Simulation summary

| Formula | Case | Method | Remark | Result |
|---|---|---|---|---|
| Σ27 (552)[1-10] symmetric tilt grain boundary in bcc Nb | - | PBEsol + Landauer transport | the same calculation in r2SCAN missed its lab check | specific resistance 0.619 fΩ m²; mean electron reflection probability 53.8 %; Landauer conductance per area 0.8699 ×10¹⁵ S/m² |
| (11-25) twin boundary in WC | - | r²SCAN + Landauer transport | this method missed its lab check on pure metals' clean boundaries | specific resistance 6.72 fΩ m²; mean electron reflection probability 62.4 %; Landauer conductance per area 0.09277 ×10¹⁵ S/m² |
| the fcc Rh(111) / about 10 Å of melt-quenched Ti2ON / fcc Rh(111) junction | the lowest in energy of 3 small samples, listed from the bottom up, close-packed rows parallel, the two leads aligned | r²SCAN + Landauer transport | this method missed its lab check on sharp joins of pure metals; a learned potential made the glass | specific resistance 5.85 fΩ m²; mean electron reflection probability 92.8 %; Landauer conductance per area 0.1588 ×10¹⁵ S/m² |
| sigma-3 asymmetric tilt grain boundary (77-5)/(-1 -1 11) with tilt axis [1-10] in fcc Ag | - | PBEsol + Landauer transport | the same calculation in r2SCAN missed its lab check; may depend on the cell's size | specific resistance 0.125 fΩ m²; mean electron reflection probability (incident from the (77-5) grain) 9.95 %; mean electron reflection probability (incident from the (-1 -1 11) grain) 9.43 %; Landauer conductance per area 0.7770 ×10¹⁵ S/m² |